- reaction Ru(cod)(CO)3* → Ru(cyclo[CCH2CH2CHCHCH2CH2CH])(CO)3* + H* on Ru(0001) precovered with 10.1 H per nm², 1.59 nm² cell, cod: 1,5-cyclooctadiene: harmonic transition-state theory on RPBE//rev-vdW-DF2 (remark: the barrier may be far too high, as the path may not begin at the reactant's lowest pose; the search may have missed a lower arrangement of the layer; only an estimate, as no saddle converged; may be too fast, as any rise to the separated fragments isn't counted) log10(sr) at 300 °C, with sr the reactive sticking coefficient without blocking by the layer -7.2
- Ir(CH₂CHCH₂)₃(ads) → Ir(CH₂CHCH₂)₂(CH₂CHCH)(ads) + H(ads) on Ir(111) at a NH precoverage of 3.7 nm⁻², A = 1.61 nm²: harmonic transition-state theory on rev-vdW-DF2 (remark: this method missed its lab check on clean surfaces' barriers; counts from the reactant's rearranged layer; the top may be too high, as its layer is in a higher form than the reactant's; the search may have missed a lower arrangement of the layer; the barrier may be far too high, as the top wasn't joined to the reactant; the barrier may be too low, as DFT didn't follow the whole path; any barrier to entering the layer is left out; no saddle, as the path falls straight to the products; may be too fast, as any rise to the separated fragments isn't counted) log10(sr) at 300 °C, with sr the reactive sticking coefficient without blocking by the layer -3.7